Calculations on In2B4P3Sb3 [P3m1] with PET-OMAD-S (machine-learned potential) yield a ΔEf of 0.14 eV per atom.
With LDA, we obtain for Zn2NiIr2FeTa2 [P-4m2] a computed electronic band gap of 0.00 eV.
Calculations on Ir2Ti2Y [I4/mmm] with PET-OMat-S (machine-learned potential) yield a single-crystal elastic constant C44 of 31.81 GPa, a Hill-averaged Poisson ratio of 0.382, a longitudinal acoustic velocity (polycrystalline average) of 4.455 km s⁻¹, a transverse wave speed cT in a polycrystalline solid of 1.948 km s⁻¹ and a Debye temperature from elastic wave velocities of 243.7 K.
Calculations on NiPtRu4 [Cm] (Cm order with 50% unlike pairs) with GGA-PBEsol yield an average volume per atom of 13.2 Å^3/atom.
With GGA-PBEsol, we obtain for PuRbCO5 [P6_3/mmc] an incompressibility of 32 GPa.
With GGA-PBEsol, we obtain for Ni2Co3Rh [Amm2] a lowest zone-centre optic mode frequency (negative when imaginary) of 120.0 cm^-1.
With PET-OMAD-S (machine-learned potential), we obtain for PbRhHf [Pnma] an incompressibility of 103 GPa.
With MACE-MPA-0 (machine-learned potential), we obtain for ordered TaCoSi0.5Ge0.5 [Pm] a ΔEf of -0.11 eV per atom.
With r²SCAN, we obtain for Mg2ScSbN4 [Pmn21] an average volume per atom of 13.7 Å^3/atom.
With PET-OMat-S (machine-learned potential), we obtain for Ga2Ag7 [P-3m1] a single-crystal elastic constant C44 of 12.57 GPa, a Hill-averaged Poisson ratio of 0.422, a longitudinal acoustic velocity (polycrystalline average) of 3.224 km s⁻¹, a transverse wave speed cT in a polycrystalline solid of 1.187 km s⁻¹ and a Debye temperature from elastic wave velocities of 154.1 K.
With HISS, we obtain for ordered Sr0.5Ca0.5Sn0.5Ge0.5Se2 [P1] (remark: doubtful: the cells may differ in a second way, such as a distortion that only some of them made, so their differences needn't come from the stated change) a computed electronic band gap of 2.28 eV.
Calculations on LaAgF4 [P4/mmm] with PET-MAD-S 1.6 (machine-learned potential) yield a Hill shear modulus of 24.15 GPa, a Young's modulus (Voigt–Reuss–Hill average) of 65.14 GPa, a single-crystal elastic constant C11 of 137.3 GPa, a single-crystal elastic constant C12 of 57.39 GPa, a single-crystal elastic constant C13 of 45.72 GPa and a single-crystal elastic constant C33 of 90.93 GPa.
Calculations on Sn2SeSO10 [C2] (at 1.5 GPa) with DD-r2SCANH yield a computed lowest direct band-gap energy E_dir of 6.110 eV.
With GGA-PBEsol, we obtain for SnAu2SbBi2 [Cm] a density of states N(E) averaged over approximately EF ± 0.2 eV of 0.324 states/eV per atom.
With GGA-PBEsol, we obtain for Zr2N2O [I4/mmm] a density ρ of 4.283 g/cc, an average nearest-neighbor distance ⟨dNN⟩ of 2.035 angstrom, an a of 3.991 angstrom, a c-axis lattice parameter of 11.02 angstrom and a mean distance d_avg of the 4 nearest atoms from the Zr site of 2.101 angstrom.
Calculations on In3NiCo2 [P4/mmm] with PBEsol+SOC yield a net magnetic moment μ of 0.19 Bohr magnetons per atom.
Calculations on CuRu4 [I4/m] (+3.6% shear strain between [100] and [001]) with PBEsol+DMFT yield a maximum long-time d-shell magnetic moment in the paramagnetic phase of 0.212 μB, a largest instantaneous d-shell moment m_inst of 1.603 μB and a quasiparticle mass renormalization of 1.268.
With PET-OMat-S (machine-learned potential), we obtain for Co6MnV [P-6m2] a single-crystal elastic constant C44 of 105.1 GPa, a Hill-averaged Poisson ratio of 0.199, a longitudinal acoustic velocity (polycrystalline average) of 6.113 km s⁻¹, a transverse wave speed cT in a polycrystalline solid of 3.746 km s⁻¹ and a Debye temperature from elastic wave velocities of 559.9 K.
Calculations on ordered Hg0.25Cd0.75S [R3m] (on the lattice of HgZn3S4) with GAM yield a computed lowest direct band-gap energy E_dir of 1.280 eV.
With GGA-PBEsol, we obtain for ordered LiVSe0.5Te1.5 [P3m1] (at 4 GPa) an a of 3.501 angstrom, a c-axis lattice parameter of 13.98 angstrom, a density ρ of 6.463 g/cc, an average nearest-neighbor distance ⟨dNN⟩ of 2.612 angstrom and a mean distance d_avg of the 6 nearest atoms from the V site of 2.605 angstrom.
Calculations on PbV4SiN2 [P2/m] with PET-OMAD-S (machine-learned potential) yield a lowest zone-centre optic mode frequency (negative when imaginary) of 67.15 cm^-1.
With GGA-PBEsol, we obtain for In2CoFe4 [R-3m] (-0.75% uniaxial strain along [0001]) a net magnetic moment μ of 1.44 Bohr magnetons per atom.
Calculations on WTi3N6 [Cmc2_1] with PET-OMAD-S (machine-learned potential) yield a ΔEf of -1.07 eV per atom.
Calculations on InAgOS [P2_1/c] with HSE03 yield a computed electronic band gap of 0.94 eV.